Simulation summary

| formula | space group | system | functional | remark | formation energy [eV/atom] |
|---|---|---|---|---|---|
| CaLaY2Te4 | Imma | Imma order with 62% unlike pairs | DFT (r2SCAN) | - | -1.68 |
| orthorhombic molybdenum niobium sulfide MoNbS4 | Pmmn | - | mBEEF | doubtful: it includes the strain energy of another functional's geometry | -0.94 |
| orthorhombic Ge2Se3 | Pnma | - | r2SCAN+rVV10 | - | -0.18 |
| monoclinic yttrium scandium aluminum oxide Y2ScAlO6 | C2/m | - | WC | - | -3.59 |
| trigonal iron nickel telluride FeNiTe | P-3m1 | - | rev-vdW-DF2 | - | -0.09 |
| cubic NbRuCu4 intermetallic | F-43m | - | DFT (PBEsol) | - | -0.02 |
| VRu | Imma | - | optB86b-vdW | doubtful: it includes the strain energy of another functional's geometry | -0.21 |
| rhombohedral LiSbO3 | R-3c | - | SevenNet-l3i5 (machine-learned potential) | - | -1.64 |